Simulation summary

## ordered Hg₀.₇₅Zn₀.₂₅Se [R3m], (112̄0) in-plane biaxial strain of +2%, no out-of-plane cell relaxation
r²SCAN results
energy difference ΔE with respect to the unstrained lattice: 8.028 meV atom⁻¹
avg. in-plane stress (+ = tension): 2.220 GPa

## chalcopyrite CuBS₂, (110) in-plane biaxial strain of +3%, no out-of-plane cell relaxation
DFT-LDA results
energy difference ΔE with respect to the unstrained lattice: 22.74 meV atom⁻¹
avg. in-plane stress (+ = tension): 8.603 GPa

## KSnFI₂ [P2₁/m], (001) in-plane biaxial strain of +3%, no out-of-plane cell relaxation
DFT-LDA results
energy difference ΔE with respect to the unstrained lattice: 6.726 meV atom⁻¹
avg. in-plane stress (+ = tension): 1.087 GPa

## Cs₂AgBiCl₆ double perovskite [Fm3̄m], -1.6% (001) biaxial strain
MACE-MPA-0 (machine-learned potential) results
energy difference ΔE with respect to the unstrained lattice: 1.786 meV atom⁻¹
avg. in-plane stress (+ = tension): -0.585 GPa

## ordered Si₀.₅Ge₀.₂₅Sn₀.₂₅ [Cm], -0.5% strain applied along the [010] axis
PET-OMAD-S (machine-learned potential) results
energy difference ΔE with respect to the unstrained lattice: 0.175 meV atom⁻¹
uniaxial tensile stress (negative in compression): -0.445 GPa

## CsH₂I [Pmmn], +2.4% (001) biaxial strain
r²SCAN results
energy difference ΔE with respect to the unstrained lattice: 1.735 meV atom⁻¹
avg. in-plane stress (+ = tension): 0.347 GPa

## MgZn₂Se₃ [I4̄m2], -1% (001) biaxial strain
optPBE-vdW results
energy difference ΔE with respect to the unstrained lattice: 0.981 meV atom⁻¹
avg. in-plane stress (+ = tension): -0.622 GPa

## AlBAs₂ [P4̄m2], (001) in-plane biaxial strain of +1%, no out-of-plane cell relaxation
GGA-PBEsol results
energy difference ΔE with respect to the unstrained lattice: 2.316 meV atom⁻¹
avg. in-plane stress (+ = tension): 2.039 GPa

## ordered Ba₀.₂Ca₀.₈Te [C2/m], -3% (001) biaxial strain
r²SCAN results
energy difference ΔE with respect to the unstrained lattice: 16.01 meV atom⁻¹
avg. in-plane stress (+ = tension): -2.557 GPa

## Co₄CuAgAl₂ [Cmmm], +4.5% (001) biaxial strain
PET-OMat-S (machine-learned potential) results
energy difference ΔE with respect to the unstrained lattice: 30.52 meV atom⁻¹
avg. in-plane stress (+ = tension): 8.581 GPa

## Ta₂Si [I4/mcm], -1.5% (001) biaxial strain
HSE results
remark: doubtful
energy difference ΔE with respect to the unstrained lattice: 7.792 meV atom⁻¹

## SrAl₂S₄ [I422], +0.8% (110) biaxial strain
r²SCAN results
energy difference ΔE with respect to the unstrained lattice: 0.945 meV atom⁻¹
avg. in-plane stress (+ = tension): 0.791 GPa

## Al5P2AsSb2 [R3m], -3% biaxial strain in the (0001) plane
r²SCAN results
energy difference ΔE with respect to the unstrained lattice: 22.31 meV atom⁻¹
avg. in-plane stress (+ = tension): -5.103 GPa

## FeNbF₆ [Fm3̄m], (001) in-plane biaxial strain of +1%, no out-of-plane cell relaxation
PET-OMat-S (machine-learned potential) results
energy difference ΔE with respect to the unstrained lattice: 1.855 meV atom⁻¹
avg. in-plane stress (+ = tension): 1.673 GPa

## zinc-blende BeS, -2% (111) biaxial strain
WC results
energy difference ΔE with respect to the unstrained lattice: 9.022 meV atom⁻¹
avg. in-plane stress (+ = tension): -4.985 GPa

## CsNdS₂ [P6₃/mmc], -3% (0001) biaxial strain
CHGNet 0.3.0 (machine-learned potential) results
energy difference ΔE with respect to the unstrained lattice: 7.733 meV atom⁻¹
avg. in-plane stress (+ = tension): -1.389 GPa